First-principles data

## TiSnBa₂O₆ (Fm3̄m)
GW (G0W0@PBE) results
calculated smallest direct gap: 4.231 eV

## Al2AsP (R3m)
PET-OMAD-S (machine-learned potential) results
formation energy: -0.49 eV per atom

## PbSrTa2O6 (P4/mmm), +0.75% biaxial strain in the (110) plane
PBEsol results
volume: 13.2 Å³ per atom

## AlCuI₄, two-dimensional crystal, -0.5% biaxial strain in its plane
PBE+D3(BJ) results
lowest optical phonon at the zone centre (negative if imaginary): -121.3 cm⁻¹

## GaBBi₂ (P3m1)
PET-MAD-S 1.6 (machine-learned potential) results
shear modulus (Hill average): 30.42 GPa
Young's modulus (Hill average): 75.71 GPa
elastic constant C11: 85.19 GPa
elastic constant C12: 26.29 GPa
elastic constant C13: 26.60 GPa
elastic constant C33: 120.2 GPa

## ZnCdTe₂ (P3m1), -0.75% uniaxial strain along [11-20]
PBE0@PBE results
calculated band gap: 2.25 eV

## gamma-Ge₃N₄ (Fd3̄m)
PBE results
density: 6.337 g/cm³
mean distance to the nearest neighbour: 1.945 Å
lattice constant a: 8.312 Å
mean distance from the Ge site to its first shell of neighbours: 1.988 Å
experimental value: density = 6.57 g/cm³ (γ, spinel), a = 8.213 Å (γ, spinel)

## CoBa₂Se₂O₆Cl₂ (Pnnm)
PBEsol results
longest distance from Co to its first shell of neighbours: 2.035 Å

## Zr₂PbCaO₆ (Amm2)
PBE results
remark: doubtful: it includes the strain energy of another functional's geometry
energy relative to the P4/mmm structure: -65.83 meV/atom

## PbCu₂PAs (P4mm), at 6 GPa
PET-OMat-S (machine-learned potential) results
volume: 19.3 Å³ per atom

## ReWS₄ (P6̄m2)
LDA results
density of states within about 0.2 eV of the Fermi level: 0.621 states/eV per atom
largest spin moment on one atom: 0.018 μB

## AlInPAs (P3m1), -0.8% biaxial strain in the (0001) plane
PBE results
remark: without LO-TO splitting
highest zone-center phonon: 372 cm⁻¹